Within DFT (PBEsol), rhombohedral InGaN₂ [R3m] is found to have a lowest optical-branch frequency at the BZ center (negative for an imaginary mode) of 62.65 cm⁻¹.
trigonal HfTi₂GeC₄ [P3m1] was studied in DFT (PBEsol), where its lowest optical-branch frequency at the BZ center (negative for an imaginary mode) equals 74.39 cm⁻¹.
ErTlSe2 [R-3m] was studied in DFT (PBEsol), where its lowest optical-branch frequency at the BZ center (negative for an imaginary mode) equals 46.05 cm⁻¹.
orthorhombic Ga₂Al₃P₄As [Imm2] (under 4 GPa pressure) was studied in r2SCAN meta-GGA, where its lowest optical-branch frequency at the BZ center (negative for an imaginary mode) equals 79.94 cm⁻¹.
cubic Ti₃SnO₈ [P-43m] (in the Zr₃SnO₈ lattice) was studied in r2SCAN meta-GGA, where its lowest optical-branch frequency at the BZ center (negative for an imaginary mode) equals -230.6 cm⁻¹.
Within DFT (PBEsol), Mo3WN4 [P-6m2] is found to have a lowest optical-branch frequency at the BZ center (negative for an imaginary mode) of 124.1 cm⁻¹.
Within SOGGA, tetragonal Pb₂SeTe [P4/nmm] (+2.4% equibiaxial strain in (001), other strain components zero) is found to have a lowest optical-branch frequency at the BZ center (negative for an imaginary mode) of -44.72 cm⁻¹.
Within DFT (PBEsol), hexagonal Zr₂AuC [P6₃/mmc] is found to have a lowest optical-branch frequency at the BZ center (negative for an imaginary mode) of 46.69 cm⁻¹, a phonon-limited basal-plane resistivity at 300 K of 39.67 μΩ-cm, a ρph(300 K) along c of 74.97 μΩ-cm, an electron-phonon coupling strength λ of 0.730 and a mean free path of electrons at 300 K of 2.542 nm.
Sc2ZrO [P63/mmc] was studied in DFT (PBEsol), where its lowest optical-branch frequency at the BZ center (negative for an imaginary mode) equals 45.36 cm⁻¹, its phonon-limited basal-plane resistivity at 300 K equals 70.17 μΩ-cm, its ρph(300 K) along c equals 76.75 μΩ-cm, its electron-phonon coupling strength λ equals 0.535 and its mean free path of electrons at 300 K equals 2.928 nm.
monoclinic BAl₂N₃ [Cc] ((100)-plane biaxial strain: +1%) was studied in DFT (PBEsol), where its lowest optical-branch frequency at the BZ center (negative for an imaginary mode) equals 244.9 cm⁻¹, its mean clamped-ion dielectric constant equals 4.896 and its static refractive index n(0) averaged over directions equals 2.213.
tetragonal Y₂IrCuC [P4/mmm] was studied in HSE06 hybrid DFT, where its lowest optical-branch frequency at the BZ center (negative for an imaginary mode) equals 33.18 cm⁻¹.
orthorhombic FrK₄Br₅ [Immm] was studied in PET-MAD-S 1.6 (machine-learned potential), where its lowest optical-branch frequency at the BZ center (negative for an imaginary mode) equals 23.80 cm⁻¹.
Within GFN1-xTB (tight binding), GeSn9 [R3m] is found to have a lowest optical-branch frequency at the BZ center (negative for an imaginary mode) of 23.29 cm⁻¹.
Within r2SCAN meta-GGA, orthorhombic Zr₄NiCu [Cmmm] (in the Zr₄PdCu lattice) is found to have a lowest optical-branch frequency at the BZ center (negative for an imaginary mode) of 34.06 cm⁻¹.
Tl3NbO4 [Imm2] was studied in MACE-MPA-0 (machine-learned potential), where its lowest optical-branch frequency at the BZ center (negative for an imaginary mode) equals 24.41 cm⁻¹.
rhombohedral LaScAsTe [R3m] was studied in DFT (PBEsol), where its lowest optical-branch frequency at the BZ center (negative for an imaginary mode) equals 107.0 cm⁻¹, its phonon-limited basal-plane resistivity at 300 K equals 42.02 μΩ-cm, its ρph(300 K) along c equals 128.9 μΩ-cm, its electron-phonon coupling strength λ equals 0.318 and its mean free path of electrons at 300 K equals 4.305 nm.